Calculated properties

KRhSe2 (R-3m) by PET-OMAD-S (machine-learned potential) => elastic tensor component C44 27.26 GPa, Hill-averaged Poisson ratio 0.296, longitudinal acoustic velocity (polycrystalline average) 3.981 km/s, S-wave velocity of the polycrystalline material 2.143 km/s, Debye temperature from elastic constants 253.7 K
BaSrCuAg (F4̄3m), on the lattice of BaSrPdAg by HSE06 hybrid DFT => calculated electronic band gap 0.00 eV
Be₂AgGaSe₄ (I4̄2m) by DFT (PBEsol) => elastic tensor component C13 56.55 GPa, elastic tensor component C33 102.4 GPa, elastic tensor component C44 39.84 GPa, Hill-averaged Poisson ratio 0.306, longitudinal acoustic velocity (polycrystalline average) 4.624 km/s, S-wave velocity of the polycrystalline material 2.445 km/s
Cu₄TiTe₄ (I4̄2m) by DFT-LDA => conduction-band effective mass 0.77 m_e
ZnO (F-43m), +0.8% biaxial strain in the (110) plane by HSE06 hybrid DFT => calculated minimum vertical band gap 2.176 eV; vs observed: unstrained ZnO (zinc blende, F-43m): band gap = 3.27 eV
AgCuPS₄ (I4̄) by r2SCAN meta-GGA => lattice parameter a 5.929 Å, lattice constant c 8.612 Å, mass per unit volume 3.627 g/cm³, mean NN distance 2.149 Å, shortest Ag–X distance (X in the first shell) 2.522 Å, largest Ag–ligand distance in the first coordination shell 2.522 Å
ordered Rb₂Se₀.₅S₂.₅ (Cm) by r2SCAN meta-GGA => average volume per atom 31.0 A^3/atom
Cu₄ZnGe₂ (P4/mmm) by DFT (PBEsol) => average volume per atom 13.7 A^3/atom
ordered MgS₀.₈Te₀.₂ (I4̄m2), +1.5% biaxial strain in the (001) plane by mBEEF => ΔE vs. the undeformed cell 1.828 meV/atom, half-trace of the in-plane stress tensor (compression negative) 0.792 GPa
Ta₂Ti₂MoP₅ (P6̄m2) by PET-OMat-S (machine-learned potential) => formation energy per atom -0.91 eV atom⁻¹
ordered ScAl₀.₅In₀.₅O₃ (P2₁/c) by AM05 => calculated minimum vertical band gap 4.358 eV
ordered Mg₀.₈Zn₀.₂O (R3̄m) by DFT (PBEsol) => static dielectric constant ε0 12.2
Mn₂RuAl₂Ga (I4mm) by optB88-vdW => calculated electronic band gap 0.00 eV
BeMg₄Se₃Te₂ (Imm2) by r2SCAN meta-GGA => lowest ω_opt(Γ) (< 0 if imaginary) 39.56 cm-1, average high-frequency dielectric constant 4.888, mean long-wavelength refractive index 2.211
ordered HfPtGe₀.₅Sn₀.₅ (R3m) by r2SCAN+D3(BJ)-ATM => formation energy per atom -1.07 eV atom⁻¹
BaAs (P6̄m2) by r2SCAN+D3(BJ) => average volume per atom 35.8 A^3/atom